| Formula | Space group | Case | Method | Result |
|---|---|---|---|---|
| Ba₃O₉SnTi₂ | No. 123 | - | DFT-PBE | a 4.084 Å; c-axis length 12.21 Å; mass density 6.283 g/cm³; mean nearest-neighbor separation 2.184 Å; shortest bond length from Ti to its first coordination sphere 1.978 Å; largest Ti–ligand distance in the first coordination shell 2.042 Å |
| HfZrO4 | Pc | -0.5% biaxial strain in the (010) plane | DFT (r2SCAN) | a 5.108 Å; lattice parameter b 5.225 Å; c-axis length 5.286 Å; mass density 7.963 g/cm³; mean nearest-neighbor separation 2.081 Å; shortest bond length from Zr to its first coordination sphere 2.054 Å |